Calculated properties

TiV2Ni (space group P4mm) by r²SCAN → bare plasma frequency ω_pl 3.27 eV, Fermi velocity v_F (rms) 2.30 ×10⁵ m/s, figure of merit ρ_0λ 11.8 ×10⁻¹⁶ Ω m², minimum unscreened plasma frequency 3.14 eV, ħω_p (max) 3.33 eV, ρ_0λ along the best axis 10.9 ×10⁻¹⁶ Ω m²
ordered Zr0.5Ti0.5Rh (space group Cmcm) by r²SCAN → bare plasma frequency ω_pl 3.30 eV, Fermi velocity v_F (rms) 3.72 ×10⁵ m/s, figure of merit ρ_0λ 18.6 ×10⁻¹⁶ Ω m², minimum unscreened plasma frequency 1.93 eV, ħω_p (max) 4.34 eV, ρ_0λ along the best axis 10.8 ×10⁻¹⁶ Ω m²
CaPtIn4 (space group Cmcm) by r²SCAN → bare plasma frequency ω_pl 5.08 eV, Fermi velocity v_F (rms) 8.71 ×10⁵ m/s, figure of merit ρ_0λ 17.3 ×10⁻¹⁶ Ω m², minimum unscreened plasma frequency 4.14 eV, ħω_p (max) 5.83 eV, ρ_0λ along the best axis 13.8 ×10⁻¹⁶ Ω m²
PtAu2Zn6 (space group Fmmm) by r²SCAN → bare plasma frequency ω_pl 6.92 eV, Fermi velocity v_F (rms) 10.7 ×10⁵ m/s, figure of merit ρ_0λ 11.5 ×10⁻¹⁶ Ω m², minimum unscreened plasma frequency 6.07 eV, ħω_p (max) 7.44 eV, ρ_0λ along the best axis 9.81 ×10⁻¹⁶ Ω m²